Simulation summary

MgZrPtPd(110) (F4̄3m), 13.7 Å thick layer / HSE06 / work function: 3.9 eV
Ru2Ir2CuAl3 (R-3m), (11-20) surface, 4.2 Å film / HSE06 / density of states within about 0.2 eV of the Fermi level: 0.725 states/eV per atom